First-principles data

* FeSi4As4 (space group P1), Sn on As's site, site 1a at 0.33 0.23 0.77: r²SCAN with HSE06 band edges free-to-bound emission linewidth at 300 K (hole capture in charge state -1) 0.20 eV
* trigonal Mg2In2Se5 (space group #164), In-on-Se antisite defect (In(Se)), crystallographic site 2d, x/a = 1/3, y/b = 2/3, z/c = 0.4: r²SCAN+rVV10 with HSE06 band edges (remark: further charges may be stable) free-to-bound emission linewidth at 300 K (hole capture in charge state 0) 0.34 eV
* LuY3O6 (space group C2), interstitial Lu: r²SCAN with HSE06 band edges (remark: further charges may be stable) free-to-bound emission linewidth at 300 K (hole capture in charge state +2) 0.58 eV
* Mg3V2O8 (space group R-3m), F on O's site, site 18h at 0.15 0.85 0.58: r²SCAN with HSE06 band edges free-to-bound emission linewidth at 300 K (hole capture in charge state 0) 0.73 eV
* orthorhombic SrZrO3 (space group #62), substitutional Cr impurity at the Zr site (Cr(Zr)): DFT-HSE06 emission linewidth at 300 K for electron capture by the 0 charge state 0.74 eV
* rhombohedral BaTiO3 (space group R3m), La on Ti's site: r²SCAN with HSE06 band edges (remark: further charges may be stable) emission linewidth at 300 K for electron capture by the 0 charge state 0.67 eV
* B1 MgO, substitutional Mn impurity at the Mg site (Mn(Mg)): r²SCAN with HSE06 band edges emission linewidth at 300 K for electron capture by the +1 charge state 0.85 eV
* monoclinic Hf3SnO8 (space group #3), substitutional Al impurity at the Hf site (Al(Hf)), Wyck. 1c, x/a = 0.5, y/b = 0.5, z/c = 0: r²SCAN with HSE06 band edges emission linewidth at 300 K for electron capture by the 0 charge state 0.73 eV
* monoclinic Ca3WO6 (space group #14), interstitial Ca (Ca(i)): DD-RSH-CAM (remark: further charges may be stable) free-to-bound emission linewidth at 300 K (hole capture in charge state +1) 0.75 eV
* rhombohedral ScInO3 (space group #148), missing In atom (v(In)): r²SCAN with HSE06 band edges (remark: further charges may be stable) emission linewidth at 300 K for electron capture by the -2 charge state 0.70 eV
* Ba2MgSi2O7 (space group C2/c), Mg vacancy: r²SCAN with HSE06 band edges emission linewidth at 300 K for electron capture by the -1 charge state 0.77 eV
* rutile HfO2, substitutional Tm impurity at the Hf site (Tm(Hf)): r²SCAN with HSE06 band edges (remark: further charges may be stable) emission linewidth at 300 K for electron capture by the 0 charge state 0.68 eV
* CdI2-type HfS2, substitutional vanadium impurity at the Hf site: DFT-HSE06 emission linewidth at 300 K for electron capture by the 0 charge state 0.40 eV
* Dy2O3 (space group P-3m1), Fe on Dy's site: r²SCAN with HSE06 band edges emission linewidth at 300 K for electron capture by the 0 charge state 0.71 eV
* rhombohedral Li4TaNb3O12 (space group #146), substitutional W impurity at the Ta site (W(Ta)): DFT-HSE06 (remark: further charges may be stable) free-to-bound emission linewidth at 300 K (hole capture in charge state 0) 0.70 eV
* Ba3HfF10 (space group Cmcm), S on F's site, site 8g at 0.16 0.6 0.25: r²SCAN with HSE06 band edges (remark: further charges may be stable) emission linewidth at 300 K for electron capture by the 0 charge state 0.68 eV
* monoclinic Sr3MoO6 (space group #14), missing O atom (v(O)), Wyck. 4e, frac. coords [0.18, 0.05, 0.28]: r²SCAN with HSE06 band edges (remark: further charges may be stable; From another starting structure this defect rearranged the whole cell, so a lower form exists, its energies are upper limits, and its levels may be wrong) free-to-bound emission linewidth at 300 K (hole capture in charge state +1) 0.64 eV
* orthorhombic Al2SiO5 (space group #58), missing Al atom (v(Al)), Wyck. 4e, frac. coords [0, 0, 0.24]: r²SCAN with HSE06 band edges emission linewidth at 300 K for electron capture by the -2 charge state 0.85 eV
* ceria (CeO2) (space group #225), Mo in an interstitial position (Mo(i)): DFT-HSE06 free-to-bound emission linewidth at 300 K (hole capture in charge state +3) 0.48 eV
* calcite-type ScBO3, substitutional Ge impurity at the B site (Ge(B)): r²SCAN with HSE06 band edges (remark: further charges may be stable) free-to-bound emission linewidth at 300 K (hole capture in charge state -1) 0.78 eV
* HfI4 (space group C2/c), Al on Hf's site: r²SCAN+rVV10 with HSE06 band edges emission linewidth at 300 K for electron capture by the 0 charge state 0.50 eV
* tetragonal MgHgSi2P4 (space group #82), substitutional Co impurity at the Mg site (Co(Mg)): r²SCAN with HSE06 band edges free-to-bound emission linewidth at 300 K (hole capture in charge state -1) 0.26 eV
* orthorhombic ordered Cd0.5Zn0.5S (space group #33), substitutional Ni impurity at the Zn site (Ni(Zn)): r²SCAN with HSE06 band edges emission linewidth at 300 K for electron capture by the +1 charge state 0.31 eV
* Mg2TiO4 (space group P4122), interstitial Mg: r²SCAN with HSE06 band edges (remark: further charges may be stable) free-to-bound emission linewidth at 300 K (hole capture in charge state +1) 0.68 eV
* LiTa3O8 (space group C2/c), Cl on O's site, site 8f at 0.15 0.05 0.06: r²SCAN with HSE06 band edges free-to-bound emission linewidth at 300 K (hole capture in charge state 0) 0.59 eV
* hexagonal Sr4Ta2O9 (space group #176), substitutional F impurity at the O site (F(O)), crystallographic site 12i, (x, y, z) = (0.08, 0.35, 0.6): r²SCAN with HSE06 band edges free-to-bound emission linewidth at 300 K (hole capture in charge state 0) 0.75 eV
* monoclinic ordered Sc0.25Ga0.75N (space group #8), substitutional Mg impurity at the Sc site (Mg(Sc)): DD-RSH-CAM (remark: further charges may be stable) emission linewidth at 300 K for electron capture by the 0 charge state 0.52 eV
* rutile TiO2 (space group P42/mnm), Ni on Ti's site: DFT-HSE06 (remark: further charges may be stable) emission linewidth at 300 K for electron capture by the -1 charge state 0.72 eV
* wadsleyite (Mg2SiO4) (space group Imma), N on O's site, site 8h at 0 0.01 0.26: r²SCAN with HSE06 band edges emission linewidth at 300 K for electron capture by the 0 charge state 0.79 eV
* orthorhombic CsTmZnSe3 (space group #63), missing Tm atom (v(Tm)): r²SCAN+rVV10 with HSE06 band edges (remark: further charges may be stable) emission linewidth at 300 K for electron capture by the -2 charge state 0.36 eV
* alpha-PbO2-type GeO2, substitutional Al impurity at the Ge site (Al(Ge)): r²SCAN with HSE06 band edges (remark: further charges may be stable) emission linewidth at 300 K for electron capture by the 0 charge state 0.72 eV
* MgBe2Te3 (space group Cc), F on Te's site, site 4a at 0.36 0.4 0.1: r²SCAN+rVV10 with HSE06 band edges free-to-bound emission linewidth at 300 K (hole capture in charge state -1) 0.52 eV